{"formula": "a-SiO2 terminated by OH at an areal density of 4.1 nm⁻²", "case": "band of the rock of CH3 bonded to C (mixed with the C-C stretch of CH3 bonded to C; rock of CH3 bonded to N; the lower in wavenumber of 2 such; 2 modes per cell) at the reacting site after the step O-H* + O-Hf(NEtMe)3* → (O)2Hf(NEtMe)2* + HNEtMe (earlier: Hf(NEtMe)4 binds at O-H and loses NEtMe as HNEtMe), A_cell = 1.5 nm²", "xc": "DFT-PBEsol", "remark": "not checked against measurements; one small patch, and a learned potential made the glass; the product may have lower forms", "infrared intensity per cell for polarization perpendicular to the surface [km/mol]": 36}
{"formula": "H-passivated Si(100)-2×1 surface made up of H–Si–Si–H dimers", "case": "band of the bend of SiH bonded to three Si (2 modes per cell) at the reacting site after the step Si-H* + MoO2Cl2 → Si-MoO2Cl* + HCl, A_cell = 1.2 nm²", "xc": "r2SCAN+rVV10", "remark": "not checked against measurements; this method's intensities are noisy on Si and Ge, and weak ones by twofold or more; the product may have lower forms", "infrared intensity per cell for polarization perpendicular to the surface [km/mol]": 0.3}